Computed values

Crystal	System	Theory	r_Ti–O (breaking bond) [Å]	Ti-O Mayer bond order (breaking bond)	r_Si–Cl (breaking bond) [Å]	Si-Cl Mayer bond order (breaking bond)	Interatomic distance R(Ti-Cl) of the incipient bond [Å]	Mayer bond index for the forming Ti-Cl bond
transition state of the gas-phase ligand exchange Ti(CH3CH(CH3)O)4 + SiH2Cl2 → Ti(CH3CH(CH3)O)3Cl + SiH2ClOCH(CH3)2	along the singlet reaction coordinate	ωB97X-D3(BJ)	2.02	0.38	2.25	0.73	2.60	0.39